Formula & System & Theory & Remark & Enthalpy change from the free reactants at 298 K [kJ mol⁻¹] \\
\hline
the reactant complex of the gas-phase reaction HfI4 + SiH(OSiH3)3 → Hf(Si(OSiH3)3)I3 + HI & singlet; second reactant: a molecular model of a hydride; surface modeled: silica & PBE0-D3(BJ)//ωB97X-D3(BJ) & not checked against measurements & -38.6 \\
reactant adduct of the vapor-phase abstraction step TiCl₄ + SiH₃ → TiCl₃ + SiH₃Cl & S = 1/2 & r2SCAN-D4//ωB97X-D3(BJ) & not checked against measurements & -1.5 \\
reactant complex of the gas-phase oxidative addition Ru(dmbd)(CO)2 + SiH2Cl2 → RuH(SiHCl2)(dmbd)(CO)2 & singlet; dmbd: 2,3-dimethylbutadiene & ωB97M-V//ωB97X-D3(BJ) & not checked against measurements & -58.6 \\
product complex (PC) of MoO₂Br₂(g) + SiH(NH₂)₃(g) → MoH(O)₂Br(g) + SiBr(NH₂)₃(g) & singlet; second reactant: a molecular model of a hydride on nitride; surface modeled: silicon nitride & PBE0-D3(BJ)//ωB97X-D3(BJ) & not checked against measurements & -83.3 \\
pre-reaction complex of the gas-phase oxidative addition Ru(CO)₃ + CH₄ → RuH(CH₃)(CO)₃ & singlet state & ωB97M-V//ωB97X-D3(BJ) & not checked against measurements & -56.6 \\
SiHCl₃···SiH₂ reactant complex on the gas-phase insertion pathway to SiH₃SiCl₃ & singlet state & PBE0-D3(BJ)//ωB97X-D3(BJ) & not checked against measurements & -39.4 \\
reactant complex of the gas-phase abstraction Mo(N(CH3)2)4 + H → Mo(CH3NCH2)(N(CH3)2)3 + H2 & S = 1/2 & PW6B95-D3(BJ)//ωB97X-D3(BJ) & not checked against measurements & -150.4 \\
prereaction complex for the ligand exchange MoO₂F₂(g) + AlH(CH₃)₂(g) → MoH(O)₂F(g) + Al(CH₃)₂F(g) & singlet state & PW6B95-D3(BJ)//ωB97X-D3(BJ) & not checked against measurements & -136.6 \\
the reactant complex of the gas-phase reaction HF + Si(NH2)3 → H + SiF(NH2)3 & doublet; second reactant: a molecular model of a K centre, which is a threefold Si with an unpaired electron; surface modeled: silicon nitride & ωB97M-V//ωB97X-D3(BJ) & not checked against measurements & -44.8 \\
prereaction complex for the ligand exchange IrCl(CO)₃(g) + AlH₃(g) → IrH(CO)₃(g) + AlH₂Cl(g) & singlet state & PBE0-D3(BJ)//ωB97X-D3(BJ) & not checked against measurements & -52.0 \\
prereaction complex for the ligand exchange YCl₃(g) + Si₂H₆(g) → YHCl₂(g) + SiH₃SiH₂Cl(g) & singlet state & r2SCAN-D4//ωB97X-D3(BJ) & not checked against measurements & -46.7 \\
the product complex of the gas-phase protolysis Co(CH2CHCH2)(CO)3 + HCOOH → Co(HCOO)(CO)3 + CH3CHCH2 & singlet & PBE0-D3(BJ)//ωB97X-D3(BJ) & not checked against measurements & -26.4 \\
the reactant complex of the gas-phase reaction CH3CH2SH + Si(O)(OSiH3)3 → CH2CH2SH + Si(OH)(OSiH3)3 & doublet; second reactant: a molecular model of a non-bridging oxygen, which is an Si-O radical; surface modeled: silica & PBE0-D3(BJ)//ωB97X-D3(BJ) & not checked against measurements & -76.5 \\
product complex of the gas-phase reaction H2O + Si(OH)3(Si(OH)3) → SiH(OH)3 + Si(OH)4 & singlet; second reactant: a molecular model of an oxygen vacancy, which is an Si-Si bond; surface modeled: silica & PBE0-D3(BJ)//ωB97X-D3(BJ) & not checked against measurements & -167.4 \\
reactant complex of the gas-phase reaction Ru(C2H5)Cp(CO)2 + Si(O)(OSiH3)3 → Ru(C2H4)Cp(CO)2 + Si(OH)(OSiH3)3 & doublet; second reactant: a molecular model of a non-bridging oxygen, which is an Si-O radical; surface modeled: silica & r2SCAN-D4//ωB97X-D3(BJ) & not checked against measurements & -101.4 \\
prereaction complex for the ligand exchange SiCl(CH₃)₃(g) + AlCl₃(g) → SiCl₂(CH₃)₂(g) + Al(CH₃)Cl₂(g) & singlet state & r2SCAN-D4//ωB97X-D3(BJ) & not checked against measurements & -68.5 \\
prereaction complex for the ligand exchange MoBr₄(g) + AlH(CH₃)₂(g) → MoHBr₃(g) + Al(CH₃)₂Br(g) & triplet state & ωB97M-V//ωB97X-D3(BJ) & not checked against measurements & -40.9 \\
reactant complex of the gas-phase insertion WH2Cp2 + SiH2 → WH(SiH3)Cp2 & singlet state & r2SCAN-D4//ωB97X-D3(BJ) & not checked against measurements & -113.9 \\
product complex of the gas-phase protolysis Ir(EtCp)(cod) + HI → Ir(cod)I + EtCpH & singlet; EtCpH: 1-ethylcyclopentadiene, cod: 1,5-cyclooctadiene & PBE0-D3(BJ)//ωB97X-D3(BJ) & not checked against measurements & -59.4 \\
gas-phase adduct of ScCl₃ with SiHCl₃ preceding the silylation step that forms Sc(SiCl₃)Cl₂ and HCl & singlet state & PW6B95-D3(BJ)//ωB97X-D3(BJ) & not checked against measurements & -60.1 \\
the product complex of the gas-phase silylation MoH2Cp2 + SiH4 → MoH2(SiH3)Cp + CpH & singlet & ωB97M-V//ωB97X-D3(BJ) & not checked against measurements & 6.9 \\
intermediate formed en route from RhCl(CO)₂ and SiH₂Cl₂ to Rh(SiHCl₂)(CO)₂ and HCl in the gas phase & singlet, with only the breaking Rh–Cl and forming Rh–Si bonds present among the reacting bonds & PBE0-D3(BJ)//ωB97X-D3(BJ) & not checked against measurements & -89.7 \\
reactant-side complex in the gas-phase protolytic ligand exchange WF₆ + (CH₃)₂NNH₂ → W(CH₃N(CH₃)NH)F₅ + HF & singlet state & PW6B95-D3(BJ)//ωB97X-D3(BJ) & not checked against measurements & -51.6 \\
reactant complex of the gas-phase ligand exchange WO2Cl2 + SiH3N(CH3)2 → WO2(N(CH3)2)Cl + SiH3Cl & singlet state & PW6B95-D3(BJ)//ωB97X-D3(BJ) & not checked against measurements & -71.6 \\